DFT results

* trigonal Ge2SbGaTe4Se (space group P3m1): rVV10 a 4.218 Å, lattice constant c 16.87 Å
* orthorhombic VNb (space group Cmmm), (010) facet, d_slab = 9.3 Å: PBEsol (remark: doubtful: it includes the strain energy of another functional's geometry) surface energy 2.45 J/m²
* monoclinic Pb4S2SeTe (space group C2/m), (100) facet, d_slab = 7.0 Å: PW91 E_vac − E_CBM 4.67 eV
* rhombohedral Bi2Te3 (space group R-3m), sheet, 3-layer-thick film: r²SCAN+D4 E_vac − E_CBM 4.39 eV; vs measured: Bi2Te3 (R-3m): electron affinity 5.2 eV
* orthorhombic InHf2N3 (space group Immm): PET-OMat-S (machine-learned potential) Hill-averaged shear modulus G_H 91.80 GPa, polycrystalline Young's modulus (Hill) 234.6 GPa, frequency of the highest optical mode at Γ in the computed cell 474.4 1/cm, ΔH_mix relative to HfN (Fm-3m) and InN (Fm-3m) 187.1 meV atom⁻¹, Poisson's ratio (Hill) 0.278, polycrystalline longitudinal sound velocity 5.063 km s⁻¹
* GeBiSbTe4 (space group C2/m): PBEsol volume 29.6 Å³ per atom
* RuGe2, (111) film, thickness ≈ 14 Å, Ir substituted for the outermost Ge: LDA near-Fermi-level density of states (DOS, window half-width ≈ 0.2 eV) 0.892 states/eV per atom
* trigonal TaSi4C5 (space group P3m1), arsenic replacing carbon (AsC) (site 5 of 5), 1/20 substitution: PET-OMAD-S (machine-learned potential) ΔE_sub 2.60 eV
* cochromite (Cr2CoO4), neutral cobalt monovacancy (VCo), periodic cell with 28 atoms: PBEsol total spin moment per cell 13 Bohr magnetons, maximum local spin moment 2.279 Bohr magnetons
* monoclinic PtSnS4 (space group C2/m), sheet, 1L: PBE+D3(BJ) formation energy per atom -0.41 eV/atom
* hexagonal Sn8GaAlIn2P4 (space group P-6m2): PET-MAD-S 1.6 (machine-learned potential) volume 24.1 Å³ per atom
* triclinic Sb4SSe3Te2 (space group P1), neutral antisite tellurium on the selenium sublattice (TeSe) (site 1 of 3), 30-atom supercell, elemental reference states: optB88-vdW E_form 0.28 eV
* trigonal AlGaPSb (space group P3m1), (11-20) facet, d_slab = 6.1 Å: PBEsol ionization potential (IP) 5.06 eV
* Ca4Bi2O (space group I4/mmm): MACE-MPA-0+D3(BJ) (machine-learned potential) volume 26.1 Å³ per atom
* hexagonal MoSeTe (space group P6_3mc), sheet, 2-layer-thick film: LDA cleavage energy E_cl 0.30 J/m²
* monoclinic ZrS3 (space group P2_1/m): PBE+D3(BJ) (remark: doubtful) volume 20.2 Å³ per atom
* gray As (space group R-3m), neutral He interstitial, 32-atom cell, from the pure elements: WC (remark: doubtful: it includes the strain energy of another functional's geometry) E_form 1.46 eV
* cubic AlCuCo (space group F-43m), (110) facet, d_slab = 9.8 Å: PBEsol near-Fermi-level density of states (DOS, window half-width ≈ 0.2 eV) 1.025 states/eV per atom, DOS spin polarization near E_F -42.46 %, maximum local spin moment 1.179 Bohr magnetons
* monoclinic MoTiHfN3 (space group Pm): MACE-MPA-0 (machine-learned potential) Hill-averaged shear modulus G_H 101.2 GPa, polycrystalline Young's modulus (Hill) 266.4 GPa, frequency of the highest optical mode at Γ in the computed cell 555.2 1/cm, Poisson's ratio (Hill) 0.317, polycrystalline longitudinal sound velocity 6.313 km s⁻¹, shear sound speed (polycrystalline) 3.270 km s⁻¹
* rock-salt ZrN, (001) facet, d_slab = 9.1 Å: SevenNet-l3i5 (machine-learned potential) surface energy 1.17 J/m²
* SnSi2O6 (space group C222): PBE volume 16.6 Å³ per atom
* monoclinic SiGeCO6 (space group P2): revPBE+D3(BJ) (remark: doubtful) hole effective mass m_h* harmonically averaged over directions 2.956 m₀
* trigonal MoN (space group P31c), neutral molybdenum monovacancy (VMo) (site 2 of 2), periodic cell with 48 atoms: r2SCAN near-Fermi-level density of states (DOS, window half-width ≈ 0.4 eV) 0.397 states/eV per atom
* trigonal HgCd2S2Te (space group P3m1), (11-20) facet, d_slab = 8.6 Å: PW91 E_vac − E_CBM 4.31 eV